DFT results

Cd5OTe4 (I-4m2), at 2 GPa by HSE06 => calculated smallest direct gap 1.407 eV
CaB2Se4 (I4/m, no. 87), lattice parameters set to CaB2S4 values by r2SCAN => calculated smallest direct gap 2.375 eV